Calculated properties

Q: What does r²SCAN+rVV10 give for the band of the bend of SiH bonded to three Si (2 modes per cell) at the reacting site after the step AsH3(g) → AsH2* + H* (at the two atoms of one dimer (bare Si and bare Si)) on clean Si(001)-(2×1) surface (cell covering 2.4 square nanometres) (remark: the product may have lower forms)?
A: The intensity-weighted mean harmonic frequency is 622 cm^-1 and the ω_harm (D in place of H) is 459 cm^-1.

Q: What does DFT-r2SCAN give for an added W atom in a-W4N (largest interstitial voids as initial sites, relaxed, arithmetic mean over sites) (remark: a learned potential made the glass)?
A: The Bader charge of W at the transition state of the easiest hop is 0.43 e, the W Bader volume in the transition state for the lowest-barrier migration hop is 15.7 Å³, the magnetic moment of W at the saddle point of the lowest-barrier hop is 0.0 Bohr magnetons and the closest-atom distance from W at the transition state of the lowest-barrier diffusion hop is 2.12 Å.

Task: estimate the ωB97M-V//ωB97X-D3(BJ) result for the gas-phase dissociative electron attachment e⁻ + ReCl2 → ReCl⁻ + Cl (remark: not checked against measurements).
Answer: 0 K thermochemical limit for the reaction 2.70 eV

Q: What does DFT-HSE06 give for iridium at the silicon position in alpha-quartz SiO2 in P3_221 (lowest-energy structure taken separately for each charge) (remark: not checked against measurements)?
A: The relaxation volume of the defect with charge -1, electron chemical potential at the VBM is 11.1 Å³ and the relaxation volume for q = -1, EF at the CBM is -5.7 Å³.

Q: What does DD-r²SCAN give for Cu on Hf's site in monoclinic HfO2 in P21/c (net spin 2 μB at charge +1 and 1 μB at charge 0) (remark: the same atoms are lower as another defect; the spin is unsure; the host itself traps this carrier about as well)?
A: The donor level (0/+) above Ev is 0.84 eV and the donor level (0/+) below Ec is 5.74 eV.

Q: What does RPBE//rev-vdW-DF2 give for the Langmuir–Hinshelwood step cyclo[CH(O)CHCH2CHCHCH](a) + O(a) → cyclo[CCH(O)CHCHCHCH2](a) + OH(a) over Rh(211)?
A: The activation energy relative to the separately adsorbed reactants is 1.26 eV.

Q: What does PBEsol ΔSCF on r²SCAN geometries give for a lithium–vacancy defect pair (Li_Zn–Va_O) in ZnGaInO4 in P2/m (Ga and Zn ordered in rows, charge -1, on the O site with 1 Zn at 1.98 Å and 3 In at 2.15 to 2.17 Å, atom: O with 2 Ga at 1.86 to 2.10 Å, 1 Li at 1.92 Å and 1 Zn at 1.95 Å, 1.9 Å from the defect) (remark: such values missed their lab check)?
A: The ΔEB(O 1s) relative to the same site in the perfect lattice is -0.67 eV and the O 1s core-level binding energy shift relative to the average over O sites in the perfect crystal is -0.57 eV.

Task: estimate the DFT (LDA) result for polar orthorhombic (Pca21) HfO2 with La on 6.25% of the cation sites and F on 3.12% of the anion sites (stress-free, one quasi-random Hf30La2O62F2 cell) (remark: not checked against measurements).
Answer: unit-cell edge length a 5.216 Å, b-axis lattice constant 5.021 Å and c 5.046 Å

Task: estimate the HSE06 (relaxed in HSE06) result for a substitutional chlorine impurity (Cl_O) in amorphous In-Ga-Zn-O of composition In:Ga:Zn = 1:3:2 (at EF = E_CBM, against ½Cl2 and ½O2) (remark: a learned potential made the glass; not checked against measurements; some of its traps are shallow in r2SCAN, and may ionise in a larger cell).
Answer: σ(E_f) over sites, q = -1 0.52 eV

Task: estimate the HISS result for oxygen interstitial defect in amorphous In-Ga-Zn oxide of metal composition In:Ga:Zn = 4:2:3 (at a site where it rests at charge 0 as a peroxide ion, with O bonded to Ga at 1.89 Å, Zn at 2.09 Å, and O bonded to Ga at 2.05 Å, Zn at 2.25 Å, In at 2.40 Å) (remark: a learned potential made the glass; not checked against measurements, and a related check on crystals missed; a single hole may be bound too weakly; one site in one model).
Answer: acceptor level (-/0) below Ec 0.21 eV, double acceptor level (2-/-) below Ec 1.90 eV, acceptor level (-/0) above Ev 2.94 eV and double acceptor level (2-/-) above Ev 1.25 eV

Q: What does harmonic transition-state theory on r²SCAN+rVV10//rev-vdW-DF2 give for the reaction cyclo[CCHCHCHCH]* → CHCHCHCCH* on Al-terminated RuAl(100) (remark: the same calculation in rev-vdW-DF2 missed its lab check on barriers)?
A: The log10 of the forward rate constant in s⁻¹ at 200 °C is -7.6, the log10 of the forward rate constant in s⁻¹ at 300 °C is -4.0, the log10 of the forward rate constant in s⁻¹ at 400 °C is -1.4 and the log10 kb(300 °C) in s⁻¹, backward reaction is 2.4.

Task: estimate the harmonic transition-state theory on RPBE//rev-vdW-DF2 result for the reaction CH3C(O)CHO* → CH3C(CH)O* + O* on Cu(111).
Answer: common logarithm of the rate constant of the back reaction in s⁻¹ per site, at 300 °C and unit coverages 3.0 and log10 of the probability of reaction per surface impingement from the gas at 300 °C -19.3

Task: estimate the r²SCAN+rVV10 result for the reaction Si-C + HCl → Si-Cl + H-C of one molecule with one Si-C bond in hydrogenated amorphous silicon carbonitride (SiCN:H) with 39% H (modelled as Si36N22C28H54) (at one 1.91 Å bond picked as typical, with the attacked Si bonded to 1 N and 3 C, and the leaving C to 4 Si at angles of 99°, 102° and 108° to the bond) (remark: this method missed its lab check on reaction energies; the glass is a bond-switching model; the molecule splits at another bond first).
Answer: reaction free energy ΔG (T = 25 °C, p = 1 bar for each gas) 0.91 eV, reaction free energy ΔG (T = 400 °C, p = 1 bar for each gas) 1.51 eV and reaction free energy ΔG (T = 900 °C, p = 1 bar for each gas) 2.27 eV

Q: What does DFT-HSE06 give for interstitial O in amorphous In-Ga-Zn oxide (In:Ga:Zn = 1:3:6) (at a site where it rests at charge 0 as a peroxide ion, with O bonded to Ga at 2.25 Å, In at 2.27 Å, and O bonded to Ga at 1.92 Å, Zn at 2.03 Å, Zn at 2.27 Å, Fermi level at the conduction band minimum, against ½O2) (remark: a learned potential made the glass; not checked against measurements, and a related check on crystals missed; a single hole may be bound too weakly; one site in one model)?
A: The energy required to form the defect in charge state -1 is 0.21 eV.

Q: What does ωB97X-D3(BJ) give for the transition state of the gas-phase abstraction Ru(EtCp)(dmpd) + CH3 → Ru(CH3C(CH2)CHC(CH2)CH2)(EtCp) + CH4 (doublet path; dmpd: 2,4-dimethylpentadienyl)?
A: The absolute value of the imaginary frequency is 1735 cm^-1, the sum of Hirshfeld atomic charges Σq over the fragment from reactant 1 is 0.02 e and the summed atomic spin populations Σρ_spin of the reactant 1 fragment is 0.47.

Q: What does B3LYP-D4/C-PCM give for the first transition state in the aqueous cleavage of the Si-N bond of Si(NHSiH3)(NH2)2-NH2 (a cluster model of silicon nitride) by water (3 further explicit waters, in pure water, associative path; at this point: Si-O forms)?
A: The interatomic distance r(Si-N) for the bond to the departing group is 1.700 Å, the absolute value of the imaginary frequency is 122 cm^-1, the forming Si–O bond distance is 2.561 Å and the angle between the incoming and leaving groups at the reaction center is 79 degrees.

Q: What does transition-state theory on r²SCAN+rVV10 (no better than guessing on published processes) give for the initial uptake of HfCl4 with no inhibitor on clean Pt(111) vs. amorphous SiO2 with 4.1 OH/nm² (gas-phase precursor at a pressure of 10 Pa) (remark: this method missed its lab check on sticking probabilities; first steps on ideal surfaces, not a film's selectivity; one patch of a glass that a learned potential made; the slab has a lower form; this approach missed its lab check on selectivity; uptake on Pt(111) may be too high)?
A: The lg of the substrate-to-substrate uptake rate ratio, Pt(111) divided by SiO2, T = 150 °C is 0.0, the lg of the substrate-to-substrate uptake rate ratio, Pt(111) divided by SiO2, T = 250 °C is 0.0 and the lg of the substrate-to-substrate uptake rate ratio, Pt(111) divided by SiO2, T = 350 °C is -0.9.

Task: estimate the DFT-HSE06 result for amorphous oxide of tin and zinc, metal atomic ratio 1:2 (remark: a learned potential made the glass; not checked against measurements).
Answer: Sn share of the HOMO 1 %, Zn share of the HOMO 15 % and O share of the HOMO 84 %

Task: estimate the vdW-DF2 result for C2H2 on O-precovered Ru(0001) (quarter monolayer, hcp hollows, 2×2 periodicity) (molecularly adsorbed at 0.99 per nm²) (remark: not checked against measurements).
Answer: E_ads (negative for stable adsorption) -1.44 eV

Task: estimate the rev-vdW-DF2//r²SCAN+rVV10 result for the reaction SiH4 → SiH3* + H* on amorphous Al2O3 with 7.2 OH per 100 Å² of surface (cell footprint 1.11 nm²) (remark: not checked against measurements; one patch of a glass that a learned potential made; the slab has a lower form).
Answer: reaction energy to the adsorbed products relative to the separated reactants (annealed surface) 0.28 eV

Task: estimate the r²SCAN+rVV10 result for the reaction CBr4(g) → CBr3* + Br* (dissociative adsorption; CBr3 goes to the In atom and Br to the P atom) at the two atoms of one dimer (bare In and bare P) on clean InP(001)-2×4 with mixed dimers (2.77 nm² cell).
Answer: Bader charge of the reacting In atom at the transition state 0.53 e, Bader charge of the reacting P atom at the transition state -0.69 e, Bader charge of the reacting C atom at the transition state -0.07 e and Bader charge of the reacting Br atom at the transition state -0.15 e

Task: estimate the ωB97M-V//ωB97X-D3(BJ) result for H loss from gas-phase SbH2(SiH3)⁺ to give rearranged SbH(SiH3)⁺ (remark: not checked against measurements).
Answer: dissociation energy at 0 K 2.32 eV

Task: estimate the RPBE on rescaled r²SCAN geometries result for a substrate-free layer, 1.16 nm thick, parallel to the (100) plane of Ir in Fm-3m (6 atomic layers thick, top surface covered by an ordered nitrogen overlayer at 6.7 atoms nm⁻²) (remark: not checked against measurements).
Answer: [E(slab + n N) − E(slab) − (n/2) E(N2)]/n without ZPE 0.43 eV

Q: What does scalar-relativistic r²SCAN give for a single gas-phase pair of neutral Sc and W atoms (in the lowest electronic state located)?
A: The E(HOMO) at a distance of 0.7 Å is -4.72 eV, the E(HOMO) at a distance of 0.8 Å is -5.51 eV, the E(HOMO) at a distance of 0.9 Å is -5.11 eV, the E(HOMO) at a distance of 1 Å is -4.63 eV, the E(HOMO) at a distance of 1.1 Å is -4.38 eV and the E(HOMO) at a distance of 1.2 Å is -4.31 eV.

Q: What does DFT-r2SCAN give for interstitial N at the Σ11 (113)[1-10] symmetric tilt grain boundary in fluorite NiSi2 (most stable interstitial site, one solute atom per 0.72 nm²) (remark: not checked against measurements)?
A: The interstitial segregation energy with respect to bulk NiSi2 (negative if segregation is exothermic) is -1.74 eV.

Q: What does DFT-HSE06 give for nickel at the boron position in BN in F-43m (lowest-energy structure taken separately for each charge) (remark: it may have changed its form; not checked against measurements)?
A: The (0/-1) charge transition level above the VBM at +1% strain under uniaxial stress along [110], most favorable defect orientation is 2.611 eV.

Task: estimate the HISS result for one extra H2O molecule (intact or dissociated into two OH groups) in amorphous In-Ga-Zn-O (In:Ga:Zn = 1:1:4) (at a site beside a void where it rests at charge 0 as two hydroxyls, with O bonded to Zn at 1.97 Å, Zn at 1.98 Å, Zn at 2.00 Å, and O bonded to Zn at 1.88 Å, Zn at 2.10 Å, Ga at 2.14 Å) (remark: a learned potential made the glass; not checked against measurements, and a related check on crystals missed; one site in one model; includes a lasting rearrangement of the glass).
Answer: energy difference ΔE (two hydroxyls minus intact molecule) -0.32 eV

Q: What does r²SCAN+rVV10 give for the etch step XeF2(g) → F (on 1 Ir) + XeF (near the surface, with no covalent bond to it) (XeF2 breaking its Xe-F bond) on clean IrO2(110) (simulation cell with a 1.20 nm² cross-section parallel to the surface)?
A: The zero-point contribution to the reaction energy, referenced to the separated reactants and taken to the product is 0.04 eV.

Task: estimate the r²SCAN+rVV10//rev-vdW-DF2 result for the reaction AlI* + H* → Al* + HI* on Al/Sc-terminated Al3Sc(111) (remark: the same calculation in rev-vdW-DF2 missed its lab check; only an estimate, as no saddle converged).
Answer: activation energy relative to the separately adsorbed reactants 2.52 eV

Task: estimate the DFT-r2SCAN result for arsenic at the aluminum position in w-AlN (defect charge of -2) (remark: such values missed their lab check, which had only other elements).
Answer: initial-state Al 2p BE shift vs. pristine bulk (one atom, 3.3 Å from defect center) -0.96 eV, initial-state Al 2p BE shift vs. pristine bulk (one atom, 3.5 Å from defect center) -1.30 eV, Al 2p binding energy shift from the defect-free crystal in the initial-state approximation, for one atom 3.6 Å from the defect centre (lower value of 2 site types at this distance) -1.38 eV, initial-state Al 2p core-level binding energy shift relative to the pristine crystal for an atom 3.6 Å from the defect center (higher value of 2 inequivalent site types at that distance) -1.29 eV and initial-state Al 2p BE shift vs. pristine bulk (one atom, 4.6 Å from defect center) -0.68 eV

Q: What does HSE06 (relaxed in HSE06) give for N on O's site in amorphous In-Zn oxide (In:Zn = 1:2) (at an O site originally bonded to Zn at 1.95 Å, Zn at 2.03 Å, In at 2.12 Å, In at 2.51 Å, Fermi level at the conduction band minimum, against ½N2 and ½O2) (remark: a learned potential made the glass; not checked against measurements, and a related check on crystals missed; one site in one model; includes a lasting rearrangement of the glass)?
A: The energy required to form the defect in charge state +1 is 5.24 eV.

Task: estimate the ωB97M-V/SMD//B3LYP-D4 with no outer waters result for aqueous [Ta(H2NSO3)(OH)4(H2O)] (distorted octahedral, singlet, ligand bound by 1 sulfuryl O; ligand, in any protonation state: sulfamate).
Answer: Ta IAO atomic charge 2.00 e, IAO fragment charge of the H2NSO3 ligand -0.67 e, mean q_IAO per OH ligand -0.38 e, intrinsic atomic orbital (IAO) charge of the aqua ligand 0.20 e and q_IAO(most positive H) 0.446 e